cubic Laves phase Co2Nb, +2% equibiaxial strain in (001) by DFT-PBE → ρ 9.040 g/cm³, avg. NN distance rNN 2.503 angstrom, minimum distance from Nb to its nearest neighbors 2.754 angstrom, distance from Nb to its farthest first-shell neighbor 2.931 angstrom, strain perpendicular to the (001) plane -1.823 %
TiLaNO2 (Pmma) by DFT (r2SCAN) → ρ 6.279 g/cm³, avg. NN distance rNN 2.082 angstrom, unit cell dimension a 5.621 angstrom, unit-cell parameter b 3.854 angstrom, lattice parameter c 5.682 angstrom, average of the 6 shortest interatomic distances from the Ti site 1.983 angstrom